RhPt₂Zn₃ [#123] by HISS => density of states within about 0.2 eV of the Fermi energy 0.138 states/eV per atom
IrIn6 [P4/mmm], -1.5% biaxial strain in the (110) plane by DFT (PBEsol) (remark: without LO-TO splitting) => highest Γ-point phonon frequency 166 cm-1
RbCa2BO3Br2 [R32] by SevenNet-l3i5 (machine-learned potential) => Hill-averaged shear modulus GH 4.74 GPa, Hill-averaged Young's modulus 12.19 GPa, elastic tensor component C11 36.84 GPa, elastic tensor component C12 15.60 GPa, elastic tensor component C13 6.88 GPa, elastic tensor component C33 4.28 GPa
KH₂I [#59] by r²SCAN+D3(BJ) => theoretical density 2.504 g/cm^3, b 5.011 Å
Ru3Ni3Ge2Si [P-62m] by SG4 => mean atomic volume 12.3 A^3/atom
InAl₃N₃As [#160], (0001) biaxial strain, ε = +0.75% by HSE12s+SOC => calculated band gap Eg 0.00 eV
PdZn2 [P-3m1] by DFT (PBEsol) => density of states within about 0.2 eV of the Fermi energy 0.343 states/eV per atom, Fermi velocity averaged over the Fermi surface 8.548 10⁵ m/s
SrZrSO₆ [#149], [112̄0]–[0001] shear strain: +3.6% by r²SCAN+D3(BJ)-ATM => strain energy 2.171 meV per atom, shear stress component 1.454 GPa
Ta₅Sn [#65] by DFT (PBEsol) => ρ(300 K) 40.5 μΩ-cm
Ga3AlP3Sb [Amm2] by HSE06 hybrid DFT (remark: without LO-TO splitting) => highest Γ-point phonon frequency 398 cm-1
RhAlCu₆ [#123] by PET-OMat-S (machine-learned potential) => mean atomic volume 12.4 A^3/atom
CdPtSn₂O₆ [#65] by TM => calculated band gap Eg 0.00 eV
ScTaO4 [I41md] by DFT (PBEsol) => bulk modulus B0 208 GPa
SrAg2SiSTe3 [Cm] by DFT (PBEsol) => Hill-averaged shear modulus GH 9.06 GPa, Hill-averaged Young's modulus 24.79 GPa, Poisson's ratio (Hill) 0.367, longitudinal acoustic velocity (polycrystalline average) 2.817 km s⁻¹, polycrystalline transverse sound velocity 1.290 km s⁻¹
CuAlSn₂O₆ [#146], at 4 GPa by HSEsol (remark: doubtful) => calculated band gap Eg 1.23 eV
VAgSi₂ [#123] by DFT (PBEsol) => formation enthalpy 0.01 eV per atom